DFT results

When Cu diffusion along the Σ13 (510)[001] symmetric tilt grain boundary in fcc Al is calculated with RPBE (remark: the same calculation in r2SCAN missed its lab check), the E_m(Cu_Al–V_Al) along [001] is 0.67 eV, the E_m(Cu_Al–V_Al) along [1-50] is 1.16 eV and the activation energy for migration of the Cu interstitial or interstitialcy along [001] is 0.26 eV.